Simulation summary

1. gaseous Zn(NiPr2), name: (diisopropylamido)zinc: ωB97M-V//ωB97X-D3(BJ) N 2p share of the orbital emptied by vertical ionization 76 %, C 2p share of the orbital emptied by vertical ionization 10 %, H 1s share of the orbital emptied by vertical ionization 7 %, share of the orbital emptied by vertical ionization that lies outside the free atoms' occupied shells 4 %, root-mean-square radius of the orbital emptied by vertical ionization 1.6 Å
2. polar o-phase Hf0.5Zr0.5O2 (Pca2_1) doped with Sc on 6.25% of cation sites, with 1.56% of the O sites vacant for charge compensation and a further 1.56% vacant uncompensated, σ = 0, Hf15Zr15Sc2O62 SQS (one configuration), monodomain, direction 1 = longest axis, direction 3 = +P defined from the fluorite structure: HSE06 hybrid DFT (remark: not checked against measurements) elastic constant C44 87 GPa, elastic constant C55 77 GPa, elastic constant C66 115 GPa
3. wurtzite AlN containing 83.3 at.% gallium relative to total cations, zero stress, one Ga40Al8N48 special quasirandom structure (SQS): r2SCAN+rVV10 longitudinal sound speed along c at open circuit 8.52 km/s
4. Si–N bond cleavage in Si(NH2)3-NHCH3 (a cluster model of SiCN) by HF together with H3O⁺ in aqueous solution, associative reaction path, 1 M etchant as a preformed complex, 3 added explicit waters: ωB97M-V/SMD//B3LYP-D4 (remark: this method missed its lab check; the change with temperature is unreliable; probably overstates the barrier, as another protonated group would leave first; ωB97M-V's Si-N barriers are far below those from measured etch rates) Gibbs energy barrier at 80 °C (largest rise from the reactants or any minimum reached first) 39.9 kJ/mol, log10 of the Eyring rate per bond in s⁻¹ (80 °C, 1 mol/L of preassociated etchant) 7.0
5. an SnS-type monolayer of GeSe at the transition state of uniform polarization reversal, doped by two symmetric gates, carriers at 300 K, atoms held fixed: r2SCAN+rVV10 (remark: not checked against measurements) electronic free energy relative to its polar form with 10×10¹³ holes per cm² 341.48 meV per 4-atom cell, electronic free energy relative to its polar form with 3×10¹³ holes per cm² 376.75 meV per 4-atom cell, electronic free energy relative to its polar form with 1×10¹³ holes per cm² 386.67 meV per 4-atom cell, electronic free energy relative to its polar form with no carriers 391.76 meV per 4-atom cell, electronic free energy relative to its polar form with 1×10¹³ electrons per cm² 374.46 meV per 4-atom cell, electronic free energy relative to its polar form with 3×10¹³ electrons per cm² 341.37 meV per 4-atom cell
6. the reaction CH3CH* → CH3C* + H* on Ru(10-15): r2SCAN+rVV10//rev-vdW-DF2 (remark: not checked against measurements) reaction energy (each species adsorbed separately) -0.66 eV
7. wurtzite AlN containing 16.7 at.% lutetium relative to total cations, (0001) film, -2% biaxial strain, one Al40Lu8N48 SQS, lowest-barrier unconstrained switching path found, 48 f.u.: HSE06 on r2SCAN+rVV10 geometries theoretical band gap (at the transition state) 4.44 eV
8. anatase TiO2/SiO2 (001) superlattice, 3 and 1 cation planes in turn, stress-free, space group C2, the ideal anatase cell's axes a ≤ b: DFT-LDA (remark: not checked against measurements) lattice constant a 3.581 Å, lattice constant b 3.581 Å, lattice constant c 9.630 Å, volume per formula unit 30.79 Å³, largest deviation of a cell angle from 90° 3.1 degrees
9. isolated system of one neutral chromium atom and one neutral palladium atom, lowest-energy state found, classical scattering from the repulsive branch, as a function of c.m. collision energy: scalar-relativistic r2SCAN (remark: not checked against measurements) momentum-transfer cross section (at 100 eV) 3.83 Å², momentum-transfer cross section (at 300 eV) 2.43 Å², momentum-transfer cross section (at 1000 eV) 1.37 Å², momentum-transfer cross section (at 3000 eV) 0.724 Å²
10. InGaZnO4 quenched into the amorphous state at 270 K ps⁻¹, O atom (of a hydroxyl; neighbours Ga at 2.00 Å (which has 4 O), Zn at 2.04 Å (4 O), Zn at 2.10 Å (4 O); H at 0.983 Å; 0.98 Å from the defect) at interstitial H (charge +1; as a hydroxyl; nearest metals Ga at 2.4 Å, Zn at 2.4 Å, Zn at 2.6 Å, Zn at 2.9 Å and Zn at 3.2 Å), broadening width 1 eV, energies corrected to reproduce the experimental peak in ZnO: r2SCAN with a full core hole (remark: such values missed their lab check; a learned potential made the glass) onset of the O K-edge absorption (where the cross-section reaches 0.25 Mb) 534.27 eV, centroid of the O K-edge absorption (over 528 to 548 eV) 539.45 eV, peak energy of the O K-edge absorption (the only peak) 536.9 eV
11. wurtzite AlN alloyed with Ca and Si at 16.7% and 16.7% of the cation sites, respectively, (0001) film, -2% biaxial strain, one Al32Ca8Si8N48 SQS: r2SCAN+rVV10 mean Born effective charge of Al (perpendicular to c) 2.58 e, mean Born effective charge of Al (along c) 2.70 e, mean Born effective charge of Ca (perpendicular to c) 2.22 e, mean Born effective charge of Ca (along c) 2.21 e, mean Born effective charge of Si (perpendicular to c) 3.09 e, mean Born effective charge of Si (along c) 3.19 e
12. Ru(C2H4)Cl3(a) → RuCl3(a) + C2H4(a) at the Al-terminated RuAl(100) surface: harmonic transition-state theory on RPBE//rev-vdW-DF2 (remark: the program warned about an electronic state) log10 of the forward rate constant in s⁻¹ (200 °C) 0.3, log10 of the forward rate constant in s⁻¹ (300 °C) 2.8, log10 of the forward rate constant in s⁻¹ (400 °C) 4.5
13. gaseous Fe(MeCp)2: PBE0-D3(BJ) dipole moment 0.42 D, HOMO energy -5.74 eV, theoretical HOMO-LUMO gap 5.58 eV, zero-point energy 593.5 kJ/mol, standard entropy at 298 K 435 J/(mol K), harmonic wavenumber of the strongest infrared band 3043 cm-1
14. TiNI2 adsorbed on N/Ti-terminated TiN(100): RPBE//rev-vdW-DF2 (remark: the same calculation in rev-vdW-DF2 missed its lab check) formation energy (against Ti(s), HI(g), NH3(g) and H2(g)) -3.38 eV
15. isolated system of one neutral helium atom and one neutral zirconium atom, lowest state found, E(AB) − E(A) − E(B): scalar-relativistic LDA (remark: not checked against measurements) interaction energy (0.7 Å apart) 74.17 eV, interaction energy (0.8 Å apart) 46.87 eV, interaction energy (0.9 Å apart) 30.28 eV, interaction energy (1 Å apart) 19.63 eV, interaction energy (1.1 Å apart) 12.58 eV, interaction energy (1.2 Å apart) 7.902 eV
16. polar orthorhombic (Pca21) HfO2, (001) film at -1% biaxial strain, single domain, axis 1 the long one and 3 along the polarization as counted from fluorite: r2SCAN+rVV10 (remark: not checked against measurements) elastic constant C44 102 GPa, elastic constant C55 107 GPa, elastic constant C66 153 GPa
17. amorphous Ga2O3, Ga atom (bonded to 5 O; to 4 O without the defect; 2.76 Å from the defect) at interstitial H (charge -1; as a hydroxyl; nearest metals Ga at 2.6 Å, Ga at 2.6 Å, Ga at 2.8 Å, Ga at 2.8 Å and Ga at 2.9 Å): r2SCAN meta-GGA (remark: such values missed their lab check; a learned potential made the glass; metals trap two of the electrons, and in HSE06 such forms are almost never as stable as charge +1; the sign means little, as η is near 1) quadrupole coupling C_Q of ⁷¹Ga 18.4 MHz, field-gradient asymmetry η 0.95
18. amorphous SiO2 surface with OH at an areal density of 4.1 nm⁻², N atom (in C16H41HfN4; bonded to 2 C and Hf; N-C 1.46 Å, N-Hf 2.01 Å) of reacted Hf(NEt2)4 (turned into C16H41HfN4 (with H from the slab, on O)), at a coverage of 0.34/nm²: PBEsol ΔSCF on r2SCAN+rVV10 geometries (remark: not checked against measurements; one small patch, and a learned potential made the glass; the surface is metastable, as it has a lower form; other products may be lower) core-level N 1s binding-energy shift (relative to N bonded to 2 C and Hf in gaseous Hf(NEt2)4) 0.28 eV
19. an antiparallel bilayer of MgCl2 on H-MoTe2 in AbA BaC stacking, sites lettered from the bottom, anions in capitals, strained to a common lattice: DFT-LDA (remark: not checked against measurements) valence band maximum relative to the vacuum above -5.006 eV, conduction band minimum relative to the vacuum above -3.826 eV
20. slab model of the orthorhombic Pca21 ZrO2 (100) surface (free-standing, 6 cation layers), polar axis ∥ c, surface O-to-F exchange (2 F per O) at a coverage of 1 exchanged O per 26 Å² on each face: HSE06 on r2SCAN+rVV10 geometries (remark: this method missed its lab check; the k-mesh can miss a band edge) ionisation energy (from the bulk band edge, mean of both faces) 8.98 eV
21. reaction Co(iPr-amd)2* → Co(CH3CH(CH2)NC(CH3)NCH(CH3)CH3)(iPr-amd)* + H* on Al/Co-terminated CoAl(110), iPr-amd: N,N'-diisopropylacetamidinate: harmonic transition-state theory on rev-vdW-DF2 (remark: this method missed its lab check on barriers) log10 of the backward rate constant in s⁻¹ (300 °C, per site at unit coverages) -2.6, log10 of the reaction probability per collision from the gas (300 °C) 0.0
22. gas-phase reaction e + CrF2 → CrF + F⁺ + 2e: ωB97M-V//ωB97X-D3(BJ) (remark: not checked against measurements) thermochemical threshold energy at 0 K 22.56 eV
23. MoSF2 + F⁻ channel of DEA to gaseous MoSF3: CCSD(T)//ωB97X-D3(BJ) (remark: not checked against measurements; some of this molecule's thresholds have a large triples correction) thermochemical threshold energy at 0 K 1.24 eV
24. α-Al2O3 (space group R-3c, no. 167), C atom occupying an O lattice site neighboring a C atom occupying an Al lattice site, charge -3, atom: C with 1 C at 1.25 Å and 1 Al at 2.06 Å, part of the defect: r2SCAN ΔSCF (remark: such values missed their lab check) initial-state part of the C 1s shift (relative to C on Al's site at charge +1) -9.18 eV
25. COOH adsorbed on Mo(110) precovered with 1.7 PhEt per nm², 1.75 nm² cell, PhEt: ethylbenzene: rev-vdW-DF2 (remark: this method missed its lab check on clean surfaces; the search may have missed a lower arrangement of the layer; the clean surface's cell may differ in width) change in adsorption energy from the clean surface (positive if weaker) -0.14 eV
26. aqueous Si-Ge scission with F⁻ as the etching species (SiH3-GeH3 cluster for SiGe), 3 additional explicit water molecules, 1 M etchant, associative mechanism: PBE0-D3(BJ)/SMD//B3LYP-D4 (remark: this method missed its lab check) Gibbs energy of the product complex relative to the separated reactants (25 °C) -6.8 kJ/mol
27. W (space group Im-3m, no. 229), N(i) migration, at the top of the highest barrier on the 3D diffusion pathway, 4 W neighboring N: r2SCAN meta-GGA shortest N-W distance 1.95 Å, distance of N from the nearest ideal W site 1.77 Å, length of N's hop 1.59 Å
28. SiH3SiH2 adsorbed on the Si-terminated C54-TiSi2(111) surface precovered with 8.8 Si atoms/nm², in-plane cell area 1.36 nm²: RPBE//rev-vdW-DF2 (remark: the same calculation in rev-vdW-DF2 missed its lab check on clean surfaces) formation energy (against SiH4(g) and H2(g)) -0.08 eV, change in adsorption energy from the clean surface (positive if weaker) -0.21 eV
29. GaN, Ga vacancy neighboring an Al atom occupying a Ga lattice site, Q = -1, S = 1, ~C1: PBEsol on HSE06 geometries net spin on all the Al atoms 0.00 electrons, net spin on all the Ga atoms 0.01 electrons, net spin on all the N atoms 1.99 electrons
30. gallium zinc oxide (amorphous, 1 Ga per 2 Zn), Zn atom (neighbours O at 1.96, 1.98, 2.00 and 2.21 Å; nearest metal Ga at 2.88 Å; 2.46 Å from the defect) at an O vacancy (charge +1; the missing O was bonded to 2 Ga and 1 Zn; nearest metals Ga at 1.7 Å, Zn at 1.9 Å, Zn at 2.5 Å, Ga at 3.2 Å and Zn at 3.6 Å): r2SCAN meta-GGA (remark: a learned potential made the glass; this form is never the stable one in HSE06) net s spin on the atom (in its PAW sphere) 0.002 electrons, net p spin on the atom (in its PAW sphere) 0.004 electrons, net d spin on the atom (in its PAW sphere) 0.006 electrons
31. gas-phase reaction GeMe3(NEt2) → GeMe3(NHEt) + C2H4: transition-state theory on CCSD(T)//PBE0-D3(BJ) (remark: not checked against measurements) log10 of the high-pressure rate constant in s⁻¹ (200 °C) -15.7, log10 of the high-pressure rate constant in s⁻¹ (300 °C) -10.7, log10 of the high-pressure rate constant in s⁻¹ (400 °C) -7.1
32. isolated system of one neutral nitrogen atom and one neutral osmium atom, lowest-energy state found, classical scattering from the repulsive branch, as a function of c.m. collision energy: scalar-relativistic LDA (remark: not checked against measurements) momentum-transfer cross section (at 100 eV) 2.57 Å², momentum-transfer cross section (at 300 eV) 1.65 Å², momentum-transfer cross section (at 1000 eV) 0.868 Å², momentum-transfer cross section (at 3000 eV) 0.417 Å²